Computed values

Q: What does r²SCAN give for CaCu2Ge2 (I4/mmm)?
A: The field gradient Vzz (Ca) is 0.37 ×10²¹ V/m², the field gradient's asymmetry (Ca) is 0.00, the quadrupole coupling size (Ca) is 0.363 MHz, the highest NQR line (Ca) is 0.078 MHz, the field gradient Vzz (Cu) is 0.09 ×10²¹ V/m² and the field gradient's asymmetry (Cu) is 0.00.

Task: estimate the r²SCAN result for HgAsO3 (P-31m).
Answer: field gradient Vzz (As) 1.78 ×10²¹ V/m², field gradient's asymmetry (As) 0.00, quadrupole coupling size (As) 13.4 MHz, highest NQR line (As) 6.68 MHz, field gradient Vzz (O) -12.5 ×10²¹ V/m² and field gradient's asymmetry (O) 0.58

Task: estimate the r2SCAN+rVV10 result for Cs3FeS3 (Cmce).
Answer: field gradient Vzz (Fe) 3.89 ×10²¹ V/m² and field gradient's asymmetry (Fe) 0.52

Q: What does r2SCAN+rVV10 give for YBiTe (P4/nmm)?
A: The field gradient Vzz (Te) is -6.32 ×10²¹ V/m² and the field gradient's asymmetry (Te) is 0.00.

Q: What does r2SCAN+rVV10 give for BaPd2GeSe4 (I-42m)?
A: The field gradient Vzz (Ba) is -3.05 ×10²¹ V/m², the field gradient's asymmetry (Ba) is 0.00, the quadrupole coupling size (Ba) is 17.4 MHz, the highest NQR line (Ba) is 8.69 MHz, the field gradient Vzz (Ge) is 0.07 ×10²¹ V/m² and the field gradient's asymmetry (Ge) is 0.00.

Q: What does r²SCAN give for orthorhombic NaClO4?
A: The field gradient Vzz (Na) is -0.36 ×10²¹ V/m², the field gradient's asymmetry (Na) is 0.65, the quadrupole coupling size (Na) is 0.912 MHz, the highest NQR line (Na) is 0.487 MHz, the field gradient Vzz (Cl) is 0.69 ×10²¹ V/m² and the field gradient's asymmetry (Cl) is 0.58.

Task: estimate the r²SCAN result for TiNiPd (C2/m).
Answer: field gradient Vzz (Ti) -1.62 ×10²¹ V/m², field gradient's asymmetry (Ti) 0.20, quadrupole coupling size (Ti) 9.65 MHz, highest NQR line (Ti) 2.06 MHz, field gradient Vzz (Ni) -5.77 ×10²¹ V/m² and field gradient's asymmetry (Ni) 0.55

Q: What does r²SCAN give for Y2Rh2Si (C2/c)?
A: The field gradient Vzz (Y) is 7.39 ×10²¹ V/m², the field gradient's asymmetry (Y) is 0.91, the field gradient Vzz (Rh) is 14.1 ×10²¹ V/m², the field gradient's asymmetry (Rh) is 0.92, the field gradient Vzz (Si) is -2.61 ×10²¹ V/m² and the field gradient's asymmetry (Si) is 0.04.

Q: What does r2SCAN+U give for LiGdUF8 (I-4)?
A: The field gradient Vzz (Li) is 0.121 ×10²¹ V/m², the field gradient's asymmetry (Li) is 0.12, the quadrupole coupling size (Li) is 0.117 MHz, the highest NQR line (Li) is 0.059 MHz, the field gradient Vzz (Gd) is -1.75 ×10²¹ V/m² and the field gradient's asymmetry (Gd) is 0.14.

Task: estimate the r2SCAN+rVV10 result for Cs3La2NpS6 (C2/m).
Answer: field gradient Vzz (La) 6.81 ×10²¹ V/m², field gradient's asymmetry (La) 0.07, quadrupole coupling size (La) 33.9 MHz and highest NQR line (La) 7.27 MHz

Q: What does r2SCAN+U give for Sr2GaWO6 (P21/c)?
A: The field gradient Vzz (Sr) is 2.50 ×10²¹ V/m², the field gradient's asymmetry (Sr) is 0.81, the quadrupole coupling size (Sr) is 18.4 MHz, the highest NQR line (Sr) is 2.90 MHz, the field gradient Vzz (Ga) is 4.63 ×10²¹ V/m² and the field gradient's asymmetry (Ga) is 0.33.

Task: estimate the r2SCAN+U result for TlUO3 (Pm-3m).
Answer: field gradient Vzz (Tl) 0.00 ×10²¹ V/m², field gradient Vzz (U) 0.00 ×10²¹ V/m², field gradient Vzz (O) 1.27 ×10²¹ V/m², field gradient's asymmetry (O) 0.00, quadrupole coupling size (O) 0.785 MHz and highest NQR line (O) 0.236 MHz

Task: estimate the r²SCAN result for MnPd9Ga2 (P4/mmm).
Answer: field gradient Vzz (Mn) 0.22 ×10²¹ V/m², field gradient's asymmetry (Mn) 0.00, quadrupole coupling size (Mn) 1.72 MHz, highest NQR line (Mn) 0.515 MHz, field gradient Vzz (Ga) -0.24 ×10²¹ V/m² and field gradient's asymmetry (Ga) 0.00

Task: estimate the r²SCAN result for TiV2B2 (P4/mbm).
Answer: field gradient Vzz (Ti) 2.54 ×10²¹ V/m², field gradient's asymmetry (Ti) 0.00, quadrupole coupling size (Ti) 15.1 MHz, highest NQR line (Ti) 3.25 MHz, field gradient Vzz (V) 0.82 ×10²¹ V/m² and field gradient's asymmetry (V) 0.37

Q: What does r2SCAN+rVV10 give for Cs2PbCd2S4 (C2/m)?
A: The field gradient Vzz (Cs) is -3.86 ×10²¹ V/m², the field gradient's asymmetry (Cs) is 0.32, the quadrupole coupling size (Cs) is 0.321 MHz, the highest NQR line (Cs) is 0.068 MHz, the field gradient Vzz (Pb) is 30.5 ×10²¹ V/m² and the field gradient's asymmetry (Pb) is 0.07.

Q: What does r²SCAN give for Pd8Zn2P (P4/mmm)?
A: The field gradient Vzz (Zn) is 0.04 ×10²¹ V/m², the field gradient's asymmetry (Zn) is 0.00, the quadrupole coupling size (Zn) is 0.133 MHz, the highest NQR line (Zn) is 0.040 MHz, the field gradient Vzz (P) is 0.62 ×10²¹ V/m² and the field gradient's asymmetry (P) is 0.00.

Q: What does r2SCAN+rVV10 give for RbSeS4 (P-1)?
A: The field gradient Vzz (Rb) is -1.93 ×10²¹ V/m², the field gradient's asymmetry (Rb) is 0.48, the quadrupole coupling size (Rb) is 6.25 MHz, the highest NQR line (Rb) is 3.24 MHz, the field gradient Vzz (Se) is -60.2 ×10²¹ V/m² and the field gradient's asymmetry (Se) is 0.46.

Q: What does r2SCAN+rVV10 give for C6H6CuN5 (Pmmn)?
A: The field gradient Vzz (Cu) is 0.87 ×10²¹ V/m², the field gradient's asymmetry (Cu) is 0.49, the quadrupole coupling size (Cu) is 4.64 MHz and the highest NQR line (Cu) is 2.41 MHz.

Q: What does r²SCAN give for LaTi2Pt2 (I4/mmm)?
A: The field gradient Vzz (La) is 7.51 ×10²¹ V/m², the field gradient's asymmetry (La) is 0.00, the quadrupole coupling size (La) is 37.4 MHz, the highest NQR line (La) is 8.02 MHz, the field gradient Vzz (Ti) is 2.64 ×10²¹ V/m² and the field gradient's asymmetry (Ti) is 0.00.

Task: estimate the r2SCAN+rVV10 result for Y4SnTe2Se (P2/m).
Answer: field gradient Vzz (Sn) 0.81 ×10²¹ V/m², field gradient's asymmetry (Sn) 0.70, field gradient Vzz (Se) -2.57 ×10²¹ V/m² and field gradient's asymmetry (Se) 0.08

Task: estimate the r2SCAN+rVV10 result for HgInUCl6 (P-31c).
Answer: field gradient Vzz (In) 1.77 ×10²¹ V/m², field gradient's asymmetry (In) 0.00, quadrupole coupling size (In) 33.0 MHz, highest NQR line (In) 5.51 MHz, field gradient Vzz (Cl) 4.04 ×10²¹ V/m² and field gradient's asymmetry (Cl) 0.79

Task: estimate the r2SCAN+U+rVV10 result for Cs2CdCrCl6 (I4/mmm).
Answer: field gradient Vzz (Cs) 0.68 ×10²¹ V/m², field gradient's asymmetry (Cs) 0.00, quadrupole coupling size (Cs) 0.056 MHz, highest NQR line (Cs) 0.012 MHz, field gradient Vzz (Cd) -10.6 ×10²¹ V/m² and field gradient's asymmetry (Cd) 0.00

Q: What does r²SCAN give for RaBeH4 (Ama2)?
A: The field gradient Vzz (Ra) is -25.5 ×10²¹ V/m², the field gradient's asymmetry (Ra) is 0.23, the field gradient Vzz (Be) is 0.114 ×10²¹ V/m², the field gradient's asymmetry (Be) is 0.09, the quadrupole coupling size (Be) is 0.146 MHz and the highest NQR line (Be) is 0.073 MHz.

Q: What does r²SCAN give for CaIrPtGe2 (I-4m2)?
A: The field gradient Vzz (Ca) is -1.19 ×10²¹ V/m², the field gradient's asymmetry (Ca) is 0.00, the quadrupole coupling size (Ca) is 1.18 MHz, the highest NQR line (Ca) is 0.252 MHz, the field gradient Vzz (Ge) is -3.35 ×10²¹ V/m² and the field gradient's asymmetry (Ge) is 0.28.